Calculated properties

beta-silicon nitride, O interstitial adjacent to the H interstitial, charge +1, atom: Si with 4 N at 1.69 to 1.89 Å, 2.4 Å from the defect
functional: DFT (r2SCAN)
ground-state q_Bader(Si): 3.06 e
change in Si Bader charge relative to the perfect crystal: -0.02 e

titanium disilicide (Fddd, orthorhombic), Si_Ti at the (001) stacking fault, fault vector 1/4[110], cell axes ordered b < a < c
functional: DFT (r2SCAN)
Bader charge of Si at the site nearest the fault plane: -0.16 e
dNN(Si), site closest to fault plane: 2.432 Å
Bader charge of Si far from the fault: -0.09 e
dNN(Si) far from the fault: 2.431 Å
ΔV_rel at a site remote from the fault plane: 1.3 Å^3

Si(100)-(2×1), with one H on each dimer atom, surface Si atom (bonded to H and Si, and to 2 F of the adsorbate; 0.8 Å above the adsorbate-free surface's top heavy atom) beside reacted ClF3 (split into Cl (on Si) and 3 × F (on Si)), coverage 0.85 per nm²
functional: r2SCAN on r2SCAN+rVV10 geometries
remark: other products may be lower
Bader atomic charge q(Si) in the electronic ground state: 2.17 e
final-state Bader charge of Si, including the core-hole charge: 1.74 e

Ge (Fd-3m), Si on Ge's site at the extrinsic stacking fault on (111), charge 0
functional: r2SCAN (VASP)
Bader charge of Si at the site nearest the fault plane: 0.3 e
d_min(Si–Ge) at the site closest to the fault plane: 2.416 Å
off-center displacement of Si at the site closest to the fault plane: 0.00 Å
Bader charge of Si far from the fault: 0.3 e
shortest Si–Ge bond length far from the fault: 2.419 Å
Si off-site displacement (far from the fault plane): 0.00 Å

α-cristobalite SiO2(101) surface with 4.9 single silanol groups per nm², Si atom (in C2H7O3Si; bonded to 3 O, and to O of the surface) of the adsorbed product of the step O-Si(nPr)(OMe)2* + H2O → O-Si(OH)(OMe)2* + C3H8 (earlier: Si(nPr)(OMe)3 binds at O-H and loses OMe as MeOH), at a coverage of 0.61/nm²
functional: r2SCAN on r2SCAN+rVV10 geometries
remark: the product may have lower forms
Bader atomic charge q(Si) in the electronic ground state: 3.21 e
final-state Bader charge of Si, including the core-hole charge: 3.45 e
Bader electrons gained by the adsorbate upon core-hole creation (overestimates the charge transfer): 0.22

Si on Ru's site in amorphous Ru37Ta37N26, mean over sites
functional: DFT (r2SCAN)
remark: a learned potential made the glass
net atomic charge of Si from Bader analysis: 0.12 e
volume enclosed by the zero-flux surfaces around Si: 13.1 Å^3
magnetic moment of Si: 0.0 Bohr magnetons
distance from Si to its nearest neighbor: 2.12 Å

pristine Rh(111), Si atom (bonded to 4 O) of intact adsorbed Si(OEt)4, at a coverage of 1.01/nm²
functional: r2SCAN on r2SCAN+rVV10 geometries
remark: the hole is probably overscreened in this small cell
final-state Bader charge of Si, including the core-hole charge: 3.35 e
Bader electrons gained by the adsorbate upon core-hole creation (overestimates the charge transfer): 0.47

m-hafnia, Si-on-Hf substitution adjacent to an Al-on-Hf substitution, charge -1, atom: Si with 4 O at 1.66 to 1.68 Å, part of the defect
functional: DFT (r2SCAN)
ground-state q_Bader(Si): 3.16 e

Si0.5Ge0.5(100)(2×1) surface with one hydrogen atom bonded to each end of every dimer, surface Si atom (bonded to Si and 2 Ge, and to Mo of the adsorbate; 0.1 Å below the adsorbate-free surface's top heavy atom) beside the adsorbed product of the step Si-H* + MoO2Cl2 → Si-MoO2Cl* + HCl, at a coverage of 0.82/nm²
functional: r2SCAN on r2SCAN+rVV10 geometries
remark: one random arrangement of the alloy; the product may have lower forms
Bader atomic charge q(Si) in the electronic ground state: 0.07 e
final-state Bader charge of Si, including the core-hole charge: -0.90 e

amorphous Al2O3 surface at a coverage of 7.2 OH per nm², Si atom (in Cl2HSi; bonded to H and 2 Cl, and to O of the surface) of reacted SiHCl3 (split into Cl2H2OSi (with OH from the slab, with no bond to the surface) and Cl (on Al)), at a coverage of 0.90/nm²
functional: r2SCAN on r2SCAN+rVV10 geometries
remark: one small patch, and a learned potential made the glass; the surface is metastable, as it has a lower form; other products may be lower
Bader atomic charge q(Si) in the electronic ground state: 2.91 e
final-state Bader charge of Si, including the core-hole charge: 2.44 e
Bader electrons gained by the adsorbate upon core-hole creation (overestimates the charge transfer): 0.25

clean TiN(100) slab, Si atom (bonded to 3 H and N, and to N of the surface) of intact adsorbed trisilylamine, at a coverage of 0.86/nm²
functional: r2SCAN on r2SCAN+rVV10 geometries
remark: at best metastable, as a reacted form is lower
Bader atomic charge q(Si) in the electronic ground state: 2.83 e
final-state Bader charge of Si, including the core-hole charge: 2.10 e
Bader electrons gained by the adsorbate upon core-hole creation (overestimates the charge transfer): 0.78

4H-silicon carbide, H interstitial adjacent to interstitial C, 4H polytype, charge -1, on the C site with 4 Si at 1.88 to 1.90 Å, atom: Si with 5 C at 1.84 to 1.94 Å, 1.8 Å from the defect
functional: DFT (r2SCAN)
ground-state q_Bader(Si): 2.79 e
change in Si Bader charge relative to the perfect crystal: 0.05 e